Task: estimate the r²SCAN result for BiTa₃K₂Cs₂O₁₂ (space group Fmmm) (remark: doubtful: the cell and its end members may not have kept one structure).
Answer: energy of mixing from K4Ta3BiO12 and Cs4Ta3BiO12 in the Im-3m structure 8.424 meV/atom